Computed values

The reaction Ti(NMe2)4 → C8H23N4Ti* + H* (by C-H scission; Ti(NMe2)4 = tetrakis(dimethylamido)titanium) on bare (0001) face of ruthenium (1.01 nm² cell) was studied in r2SCAN+rVV10 (remark: crowded by its periodic images), where its Bader partial charge on the reacting Ru atom in the transition-state structure equals 0.04 e, its Bader partial charge on the reacting C atom in the transition-state structure equals 0.22 e and its Bader partial charge on the reacting H atom in the transition-state structure equals -0.04 e.